Compound; Space group; System; Theory; Remark; Result
amorphous In-Ga oxide (In:Ga = 1:5); -; "O atom (bonded to 1 In and 3 Ga; to 1 In and 2 Ga without the defect; 3.96 Å from the defect) at interstitial H (charge -1; as H on metal; nearest metals Ga at 1.5 Å, Ga at 2.6 Å, Ga at 2.7 Å, In at 2.8 Å and Ga at 3.1 Å)"; r2SCAN; "such values missed their lab check; a learned potential made the glass; usually not the lowest form at this charge; includes a lasting rearrangement of the glass; the sign means little, as η is near 1"; "¹⁷O quadrupolar coupling constant C_Q 2.97 MHz; EFG asymmetry parameter η 1"
wurtzite AlN; P63mc; S on N's site next to Zn on Al's site, charge +1, spin 1/2, about Cs symmetry, nucleus: Al with 4 N at 1.87 to 1.91 Å, 1.91 Å from the atom with the most spin, mean of 2 alike; DD-PBE0 on HSE06 geometries; the isotropic part lacks core polarization; "²⁷Al Fermi contact coupling A_iso -24.5 MHz; axial part b of the aluminum-27 hyperfine interaction (A∥ = A_iso + 2b) 1.14 MHz"
ZrN; Fm-3m; randomly placed S atoms on N sites, 2.9 per 100 lattice sites, or 6% of the N sites; PBEsol; -; "density 7.28 g/cm^3; volumetric strain with respect to the ideal crystal with an equal number of sites (error bar of at least 0.5 percentage points) 2.6 %"
Mo self-diffusion along the coincidence interface of Mo(110) with two sheets of graphene; -; 16:22 coincidence cell, 6.2° rotation, graphene strained -0.1% and -2.6%; rev-vdW-DF2; "the same calculation in r2SCAN missed its lab check; an idealized interface"; "total activation energy for diffusion along [-111] 2.28 eV; total activation energy for diffusion along [1-12] 2.28 eV; change in diffusion activation energy from bulk to boundary (direction of lowest activation energy) -1.77 eV"
m-zirconium dioxide; -; Pb_Zr, charge +1, spin 1/2, about C1 symmetry, nucleus: Zr with 7 O at 2.06 to 2.28 Å, 2.13 Å from the atom with the most spin; DD-PBE0 on HSE06 geometries; -; "quadrupolar coupling constant of ⁹¹Zr -22.1 MHz; Voronoi spin population of the atom -0.007 electrons"
adsorbate-free Ir(111); -; "band of the Al-C stretch of CH3 bonded to Al (mixed with the rock of CH3 bonded to Al; one mode per cell) at the reacting site before the step Cl* + AlMe2* → AlMe2Cl (earlier: AlMe2Cl monomer dissociates at its bond to Cl), cell area 1.0 nm²"; rev-vdW-DF2; -; average length of the bonds undergoing the stretching vibration 1.954 Å
amorphous indium-zinc oxide (5:1 In:Zn); -; O atom (bonded to 3 In at 2.13 to 2.15 Å), quenched sample no. 7, free of defects; HSE06 on r2SCAN geometries; "such values missed their lab check; a learned potential made the glass; the sign means little, as η is near 1"; ¹⁷O quadrupolar coupling constant C_Q 2.75 MHz
CH3CH(CH3)OH* decomposition to CH3C(CH3)OH* + H* over Rh(111) in the presence of coadsorbed ethylcyclopentadienyl (EtCp) at 1.9 nm⁻²; -; surface cell area 1.57 nm²; rev-vdW-DF2; -; "d(C–H) at the transition state for the bond being cleaved 1.57 Å; TS imaginary mode frequency with a frozen slab (absolute value) 888 1/cm; transition-state net Bader charge of the adsorbate -0.05 e; ZPE correction to Ea,fwd -0.19 eV"
orthorhombic hafnia; Pca2_1, orthorhombic; N_O–F_O, charge +1, spin 1/2, on the O site with 3 Hf at a mean 2.10 Å and the O site with 3 Hf at a mean 2.10 Å, about C1 symmetry, nucleus: N with 3 Hf at 2.10 to 2.20 Å, part of the defect and with the most spin; r2SCAN on HSE06 geometries; "the electron may be partly the host's own; in a test radical the isotropic part was over 25% off the all-electron value"; "¹⁴N isotropic hyperfine coupling constant 44.2 MHz; dipolar hyperfine coupling T of ¹⁴N (A∥ = A_iso + 2T) 37.3 MHz"
Si3N4(0001) (β phase, OH: 6.0 nm⁻², NH: 6.0 nm⁻²); -; "N atom (in C10H31N5Ta, which has no bond to the surface; bonded to H, 2 C and Ta; donating an H bond to O) of reacted Ta(NMe2)5 (turned into C10H31N5Ta (with H from the slab, with no bond to the surface)), at a coverage of 0.67/nm²"; r2SCAN ΔSCF on r2SCAN+rVV10 geometries; "not checked against measurements; the surface is metastable, as it has a lower form; other products may be lower"; "N 1s BE shift, ref. N bonded to 2 C and Ta in gaseous Ta(NMe2)5, averaged over 5 such atoms 2.27 eV; initial-state N 1s binding energy shift vs. N bonded to 2 C and Ta in gas-phase Ta(NMe2)5, mean of 5 such atoms 2.54 eV; final-state (screening) part of the N 1s shift relative to N bonded to 2 C and Ta in gaseous Ta(NMe2)5, a mean over 5 such atoms -0.27 eV"
Au adatom on Zn(0001); -; -; transition-state theory on r2SCAN+rVV10; this method missed its lab check on barriers; "adatom hop rate per path along the easy diffusion direction at 25 °C 1.2e+10 s⁻¹; adatom hop rate per path along the easy diffusion direction at 100 °C 3.1e+10 s⁻¹"
4H-SiC(000-1) with one H on each top C atom, after adsorbing 2.0 H per nm²; -; reaction 1/2 H2(g) → H(surface), 0.98 nm² surface cell; r2SCAN+rVV10; "this method missed its lab check on metals; a rebuilt layer, which a real surface needn't reach; on the hexagonally stacked one of this polytype's two terraces"; mean reaction energy between zero coverage and this coverage 0.32 eV
aqueous cleavage of the Si-O bond of SiF-O at a corner of the cube Si8O12, whose other corners bear H (a cluster model of SiO2) by HF with H3O⁺; -; 3 additional explicit water molecules, 1 M preassociated etchant, associative pathway; ωB97M-V/SMD//B3LYP-D4; this method missed its lab check; "ΔE‡_elec(gas) contribution to ΔG‡ (25 °C) 56.2 kJ mol⁻¹; continuum solvation correction ΔΔG_solv to the free-energy barrier at 25 °C -48.4 kJ mol⁻¹; zero-point energy contribution to the Gibbs free energy of activation at 25 °C 9.5 kJ mol⁻¹; thermal correction to ΔH‡ at 25 °C (ZPE not included) -0.1 kJ mol⁻¹; ΔG‡ − ΔH‡ at 25 °C (entropic term, −TΔS‡) 58.4 kJ mol⁻¹"
amorphous InGaZnO4 with 6.9 OH per nm²; -; band of the bend of OH bonded to two Zn (one mode per cell) at the reacting site before the step O-H* + SiH3(NiPr2) → O-SiH3* + HNiPr2, 1.2 nm² cell; rev-vdW-DF2; "not checked against measurements; one small patch, and a learned potential made the glass"; IR intensity per cell with the field normal to the surface 0.5 km/mol
cubic zinc sulphide; -; Pd_i, most stable configuration on the diffusion path; PBEsol; not checked against measurements; relaxation volume of the defect with charge 0 10.0 Å³
non-crystalline In–Ga–Zn oxide with [In]:[Ga]:[Zn] = 3:2:1; -; "O atom (bonded to 2 Ga and 1 Zn; 3.03 Å from the defect) at interstitial H (charge -1; as H on metal; nearest metals Zn at 1.8 Å, In at 1.9 Å, Ga at 2.6 Å, Ga at 3.0 Å and In at 3.0 Å)"; r2SCAN; "such values missed their lab check; a learned potential made the glass; usually not the lowest form at this charge"; "¹⁷O quadrupolar coupling constant C_Q 5.02 MHz; EFG asymmetry parameter η 0.62"
interstitial B at the metastable form of the coincidence interface of C54 TiSi2(001) with N-terminated wurtzite AlN(000-1); -; a single solute atom per 0.79 nm², 4:9 in-plane cell ratio, misoriented by 0.1°, AlN strained 2.5%/1.9%, shortest axis taken as a and longest as c; PBEsol; "the same calculation in r2SCAN missed its lab check; an idealized interface, with no sites tried inside the AlN; the clean interface may be only metastable; the conductor would break within itself first; the fracture surfaces are metastable"; Rice-Wang change in work of separation per solute atom, solute on the TiSi2 fracture surface (negative if embrittling) -0.03 eV
monoclinic HfO2(010) sandwiched between W(110) electrodes with 5.6 additional O atoms/nm²; -; "interstitial O (1.3 Å outside the electrode's outer plane; nearest its centre are O at 0.0 Å, W at 2.1 Å and W at 2.1 Å) in a stack"; PBEsol on r2SCAN geometries; "atoms' shifts narrowly missed their lab check; one small model of the interface"; "change in initial-state Hf 4f binding energy caused by the defect at one atom 2.8 Å from its centre 0.21 eV; change in initial-state O 1s binding energy caused by the defect at one atom 2.8 Å from its centre 0.13 eV; change in initial-state O 1s binding energy caused by the defect at one atom 2.9 Å from its centre 0.03 eV; defect-induced W 4f XPS binding energy shift in the initial-state approximation for the one atom of the lower-valued of 2 types located 3.4 Å from the center of the defect -0.07 eV; defect-induced W 4f BE shift without final-state effects (one atom 3.4 Å from the defect center, higher signed value of the 2 site types there) 0.03 eV; change in initial-state O 1s binding energy caused by the defect at one atom 3.4 Å from its centre -0.03 eV"
cubic table salt; Fm-3m, cubic; under [100] uniaxial tensile stress; r2SCAN; past the first instability in r2SCAN; "transverse strain along [010] at 14.4% tensile strain -1.7 %; transverse strain along [010] at 15% tensile strain -1.7 %; transverse strain along [010] at 15.6% tensile strain -1.8 %; transverse strain along [010] at 16.2% tensile strain -1.8 %; transverse strain along [010] at 17.5% tensile strain -2.0 %; transverse strain along [010] at 20% tensile strain -2.1 %"
cubic niobium metal; Im-3m, cubic; Mn_i diffusion; RPBE on r2SCAN geometries; "the same calculation in r2SCAN missed its lab check; a lower path may be missing"; highest saddle-point energy relative to the substitutional solute 2.33 eV
2% biaxially compressed free-standing ML 2H-MoS2 containing one P_S defect; -; -; dielectric-dependent range-separated hybrid r2SCAN; "depends on the cell's size; a charge is only barely stable; such values missed their lab check"; "(+/0) defect level above the top of the valence band 0.11 eV; (+/0) defect level below the bottom of the conduction band 2.91 eV; ε(+1/0) − E_vac -6.47 eV"
amorphous indium-zinc oxide (2:1 In:Zn); -; "In atom (neighbours O at 2.16, 2.23, 2.24, 2.27 and 2.29 Å; H at 1.86 Å; nearest metal Zn at 3.16 Å; 1.86 Å from the defect) at an O vacancy holding one H (charge +1; as H on metal; the missing O was bonded to 2 In and 2 Zn; nearest metals Zn at 2.2 Å, Zn at 2.3 Å, In at 2.3 Å, In at 2.6 Å and In at 3.0 Å)"; LAK ΔSCF on r2SCAN geometries; "not checked against measurements; a learned potential made the glass; without the cell's charged background, about 0.2 eV higher per unit of positive charge"; In 3d core-level shift (CLS) from the mean In binding energy in the pristine film -0.08 eV
cubic hafnium mononitride; Fm-3m, cubic; C_i, alternative low-energy site, C replacing and ejecting N, 1 N neighbours, displaced N host atoms, 0.01 Å from the closest ideal N position; r2SCAN; not checked against measurements; relative energy E_rel with respect to the site most favoured by r2SCAN (C with 6 Hf and 1 N neighbours, host N pushed off its lattice site, no zero-point correction) 0.07 eV
alpha-aluminum oxide; -; La_Al–C_O, charge 0, atom: C with 1 O at 1.71 Å, 3 Al at 1.90 to 1.98 Å and 1 La at 2.19 Å, part of the defect; r2SCAN ΔSCF; such values missed their lab check; C 1s initial-state CLS vs. C_Al (q = +1) -8.60 eV